Calculated properties

Gd3(BO3)S3 (P-1) was studied in DFT-r2SCAN, where its energy offset ΔE to the next same-spin valence band equals 0.17 eV.
Fr$_2$ReCl$_6$ (Fm-3m) was studied in r²SCAN+rVV10, where its energy offset ΔE to the next same-spin valence band equals 0.00 eV.
Within r²SCAN+rVV10, C$_{18}$H$_{32}$CuN$_2$O$_{16}$ (P-1) is found to have an energy offset ΔE to the next same-spin valence band of 0.96 eV and an E$_{VBM}$ − E$_{VBM}$(opposite spin) of 0.40 eV.
Within r²SCAN+U, AlNbVO$_6$ (P4$_2$nm) is found to have an energy offset ΔE to the next same-spin valence band of 0.50 eV.
C$_{17}$H$_{14}$CoN$_2$O$_4$ (P-1) was studied in r²SCAN+rVV10, where its energy offset ΔE to the next same-spin valence band equals 0.01 eV and its E$_{VBM}$ − E$_{VBM}$(opposite spin) equals 0.52 eV.
Cs$_2$K$_4$Cu$_2$O$_5$ (C2/m) was studied in DFT-r2SCAN, where its energy offset ΔE to the next same-spin valence band equals 0.30 eV.
Within DFT-r2SCAN, Ca2MgNpO6 (P21/c) is found to have an energy offset ΔE to the next same-spin valence band of 0.00 eV and an E$_{VBM}$ − E$_{VBM}$(opposite spin) of 0.56 eV.
ordered Rb$_{0.5}$Li$_{1.5}$NpS$_3$ (C2/m) was studied in r²SCAN+rVV10, where its energy offset ΔE to the next same-spin valence band equals 0.03 eV.
InRuO$_4$ (P2/c) was studied in DFT-r2SCAN, where its energy offset ΔE to the next same-spin valence band equals 0.15 eV.
Within DFT-r2SCAN, NpO(AsO4) (C2/c) is found to have an energy offset ΔE to the next same-spin valence band of 0.00 eV.
AgMn$_2$Cl$_8$ (P-1) was studied in r²SCAN+U+rVV10, where its energy offset ΔE to the next same-spin valence band equals 0.09 eV.
PdSbO$_4$ (P2/c) was studied in DFT-r2SCAN, where its energy offset ΔE to the next same-spin valence band equals 0.00 eV.
Within r²SCAN+rVV10, Cs$_2$GdErTe$_4$ (P-3m1) is found to have an energy offset ΔE to the next same-spin valence band of 0.00 eV.
AgHfTeO$_6$ (C2/c) was studied in DFT-r2SCAN, where its energy offset ΔE to the next same-spin valence band equals 0.00 eV.
Within r²SCAN+rVV10, Cs$_2$FeGaS$_4$ (C2) is found to have an energy offset ΔE to the next same-spin valence band of 0.01 eV.
FePO$_4$ (P-1) was studied in r²SCAN+U, where its energy offset ΔE to the next same-spin valence band equals 0.00 eV.
Sr$_3$VSi$_2$O$_8$ (P-3m1) was studied in r²SCAN+U, where its energy offset ΔE to the next same-spin valence band equals 0.04 eV.
Within r²SCAN+U, CsBaVF$_6$ (Imma) is found to have an energy offset ΔE to the next same-spin valence band of 0.01 eV.
Within r²SCAN+U, LiMoO$_2$ (C2/m) is found to have an energy offset ΔE to the next same-spin valence band of 0.05 eV.
Within DFT-r2SCAN, CaAg(SO4)2 (P-1) is found to have an energy offset ΔE to the next same-spin valence band of 0.45 eV.
Within DFT-r2SCAN, MgPtIrO$_6$ (P-31c) is found to have an energy offset ΔE to the next same-spin valence band of 0.00 eV.
ZnIrF$_6$ (P-31c) was studied in DFT-r2SCAN, where its energy offset ΔE to the next same-spin valence band equals 0.00 eV.
Within DFT-r2SCAN, CaPdNpO$_6$ (P-31c) is found to have an energy offset ΔE to the next same-spin valence band of 0.00 eV and an E$_{VBM}$ − E$_{VBM}$(opposite spin) of 0.22 eV.
Within r²SCAN+U, La2MnCrO6 (P21/c) is found to have an energy offset ΔE to the next same-spin valence band of 0.64 eV.